Computed values

MgZnO2 (P3m1), (11-20) surface, 9.9 Å film | DFT-LDA | electron affinity: 3.88 eV
diiron boride (#140), substitutional carbon on the boron site, 25% C substitution | DFT (PBEsol) | density of states N(E) averaged over approximately EF ± 0.4 eV: 0.867 states/eV per atom | spin polarization near the Fermi level: -11.72 % | total spin magnetic moment of the cell: 13.46 μB | largest on-site spin moment: 1.763 μB
L10 PtFe (P4/mmm), neutral Pt vacancy, 32-atom cell, Pt-rich | MACE-MPA-0 (machine-learned potential) (remark: not the ground state) | formation enthalpy: 2.19 eV
MnCoAlIn (#74) | PET-OMat-S (machine-learned potential) | enthalpy of formation: 0.00 eV atom⁻¹
zinc-blende aluminum nitride | r2SCAN meta-GGA | Voigt–Reuss–Hill shear modulus: 132.2 GPa | Hill Young's modulus EH: 328.0 GPa | elastic modulus C11: 307.9 GPa | elastic modulus C12: 161.7 GPa | elastic modulus C44: 196.5 GPa | ν (Hill average): 0.240; vs lab value: AlN (P63mc): shear modulus = 130 GPa, Young's modulus = 340 GPa (ceramic, 98% AlN); AlN (hexagonal, P63mc): Poisson's ratio = 0.25 (ceramic)
YScAl2N4 (#166), (11-20) surface plane, 6.2 Å slab | DFT (PBEsol) | electron affinity: 2.16 eV
InGaNSb (#160), (11-20) surface plane, 3.9 Å slab | DFT (PBEsol) | electron affinity: 3.66 eV
Li3PSe3S (#8) | DFT-LDA | electron effective mass: 1.10 m₀
vanadium-gallium (#65), (010) surface plane, 4.2 Å slab | DFT (PBE) | E_surf: 1.73 J/m^2
CsCl-type cesium iodide (#221), neutral vacancy on the iodine sublattice, 32 atoms/cell | DFT (PBE) | largest on-site spin moment: 0.005 μB
In3GaAs4 (Cm), (010) surface, 6.3 Å film | DFT (PBEsol) | mean NN distance: 2.542 Å | height difference between the highest and lowest nuclei in the film: 4.843 Å | closest atom–atom distance: 2.430 Å
corundum-type lutetium sulfide, (0001) surface plane, 6.0 Å slab | HSE06@PBE | electron affinity: 2.40 eV